## InSbSeSTe, sheet
GGA-PBEsol results
remark: doubtful: the cell and its end members may not have kept one structure
mixing energy relative to isostructural InSbSe2Te and InSbS2Te sheets: 3.492 meV per atom